Computed values

transition-state theory on r²SCAN+rVV10 (no better than guessing on published processes) gives the initial uptake of (2,4-dimethylpentadienyl)(ethylcyclopentadienyl)ruthenium after the inhibitor aniline (100 Pa; a layer with a one-molecule gap in each cell wherever it stays) on clean TiN(100) vs. amorphous Si3N4 (4.3 NH2/nm², 4.3 NH/nm²) (precursor at 10 Pa) (remark: this method missed its lab check on sticking probabilities; first steps on ideal surfaces, not a film's selectivity; one patch of a glass that a learned potential made; the slab has a lower form; this approach missed its lab check on selectivity; uptake on Si3N4 may be too low; uptake on TiN(100) is rough) a log₁₀ of the uptake-rate ratio of TiN(100) to Si3N4 at 250 °C of -25.4 and a log₁₀ of the uptake-rate ratio of TiN(100) to Si3N4 at 350 °C of -22.3.